First-principles data

According to SevenNet-l3i5+D3(BJ) (machine-learned potential), the neutral point defect V$_{\mathrm{O}}$ (site 1 of 5) in As3 La1 O9 [C222$_1$] (26-atom supercell, elemental reference states) has a ΔE$_f$ of 2.71 eV. According to r2SCAN, the neutral point defect V$_{\mathrm{Ti}}$ (site 2 of 2) in ordered Hf$_{0.25}$Ti$_{0.75}$Si$_2$ [Amm2] (simulation box of 36 atoms) has a DOS near E$_F$ (about ±0.4 eV) of 0.248 states/eV per atom.